First-principles data

According to r2SCAN, an O atom (bonded to 1 In and 2 Ga at 1.84 to 2.10 Å) (the higher in coupling of 2 such) in amorphous In-Ga-O with In:Ga = 1:5 (no defects, quench #2) (remark: such values missed their lab check; a learned potential made the glass) has a NQCC C_Q for ¹⁷O of 5.43 MHz and an EFG asymmetry parameter η of 0.68. At the HSE06 on r2SCAN geometries level, an O atom (bonded to 2 In and 1 Ga at 1.87 to 2.01 Å) in amorphous InGaZnO<sub>4</sub> with a low mass density of 5.53 g cm⁻³ (no defects, quench #5) (remark: such values missed their lab check; a learned potential made the glass) shows a NQCC C_Q for ¹⁷O of 5.59 MHz. According to LAK on r2SCAN geometries, an O atom (bonded to 2 Ga and 1 Zn at 1.84 to 2.08 Å) in amorphous Ga-Zn oxide (Ga:Zn = 5:1) (defect-free, quenched sample 2) (remark: such values missed their lab check; a learned potential made the glass) has a NQCC C_Q for ¹⁷O of 3.31 MHz. According to LAK on r2SCAN geometries, an O atom (bonded to 2 In and 1 Ga; 2.91 Å from the defect) at an O vacancy holding two H (charge 0; as two H on metals; the missing O was bonded to 1 In and 2 Ga; nearest metals Ga at 1.9 Å, Ga at 2.0 Å, In at 2.2 Å, In at 3.5 Å and Ga at 3.7 Å) in amorphous In-Ga-O with In:Ga = 1:1 (remark: such values missed their lab check; a learned potential made the glass) has a NQCC C_Q for ¹⁷O of 3.43 MHz.